DFT results

## Pr<sub>2</sub>Co<sub>5</sub>B<sub>2</sub> (Cmcm)
r2SCAN results
density of states at the Fermi energy: 0.46 per eV per atom

## La<sub>10</sub>Ge<sub>3</sub>Se<sub>7</sub> (C2/m)
r2SCAN+rVV10 results
density of states at the Fermi energy: 0.38 per eV per atom

## Ca<sub>6</sub>Au<sub>3</sub>Ge<sub>5</sub> (Cm)
r2SCAN results
density of states at the Fermi energy: 0.36 per eV per atom

## ScMo<sub>2</sub>Mn<sub>9</sub> (C2)
r2SCAN results
density of states at the Fermi energy: 0.64 per eV per atom

## Ca<sub>6</sub>Ag<sub>5</sub>Ge (Cmmm)
r2SCAN results
density of states at the Fermi energy: 0.53 per eV per atom

## V<sub>4</sub>WAl (Cmmm)
r2SCAN results
density of states at the Fermi energy: 0.90 per eV per atom

## Ti4WGa3 (I4/mmm)
r2SCAN results
density of states at the Fermi energy: 0.59 per eV per atom

## Rb<sub>3</sub>Mo<sub>10</sub>O<sub>30</sub> (C2/m)
r2SCAN+U results
density of states at the Fermi energy: 0.013 per eV per atom

## NiPtRhO<sub>6</sub> (P-31c)
r2SCAN+U results
density of states at the Fermi energy: 0.35 per eV per atom

## SrPt2Bi2 (P21/m)
r2SCAN+rVV10 results
density of states at the Fermi energy: 0.40 per eV per atom

## Zr<sub>2</sub>AgC (R-3m)
r2SCAN results
density of states at the Fermi energy: 0.61 per eV per atom

## Sc<sub>2</sub>TiSnC (P4/mmm)
r2SCAN results
density of states at the Fermi energy: 0.50 per eV per atom

## La5Pd2In19 (P4/mmm)
r2SCAN results
density of states at the Fermi energy: 0.42 per eV per atom

## Au<sub>3</sub>Zn<sub>4</sub> (R-3m)
r2SCAN results
density of states at the Fermi energy: 0.26 per eV per atom

## LaCo<sub>2</sub>Zn<sub>3</sub> (Pmma)
r2SCAN results
density of states at the Fermi energy: 0.48 per eV per atom

## Ba<sub>2</sub>InN (Cmcm)
r2SCAN+rVV10 results
density of states at the Fermi energy: 0.42 per eV per atom